At the r2SCAN meta-GGA level, Al diffusion in bulk bcc Mo (remark: this method missed its lab check) shows an energy of the substitutional Al above the most stable state of Al there of 0.00 eV and an energy of the pair of substitutional Al and a vacancy on Mo sites above the most stable state of Al there of 2.97 eV.